Calculated properties

orthorhombic Ta5B6 (space group Cmmm) by PBE -> shear elastic modulus 213.8 GPa, tensile modulus 516 GPa
orthorhombic MgGeN2 by PBE -> atomic volume 12 Å³/atom
Na2CoGeO4 (space group Pc) by PBE -> maximum on-site magnetic moment 2.34 μB, saturation magnetisation μ_0M_s 0.32 T, E(lowest non-FM order) − E(FM) 1 meV per magnetic atom [experiment: Na2CoGeO4 (phase not stated): ordered moment 3 μB (for Co, 1.2 K)]
tetragonal Be5Li2H12 (space group I-4) by PBE -> atomic volume 9 Å³/atom
monoclinic CrMn4O8 (space group Cm) by r2SCAN+U -> atomic volume 11 Å³/atom
grumiplucite (HgBi2S4) by r2SCAN -> magnetic moment per atom 0.0 Bohr magnetons per atom
monoclinic Fe3Cu2S10 (space group P2/m) by PBE -> atomic volume 16 Å³/atom
RbSmO2 (space group R-3m) by r2SCAN -> mass density 6.10 g/cm^3, decomposition energy ΔE_d (compound minus competing phases) -111 meV atom⁻¹